| compound | symmetry | case | theory | result |
|---|---|---|---|---|
| Al2Co3Nb(110) surface | P4/mmm | slab thickness = 7.8 Å | DFT (LDA) | calculated E_gap 0.00 eV |
| Fe5Rh | C2/m | - | DFT-PBEsol | magnetic moment 2.21 μB per atom |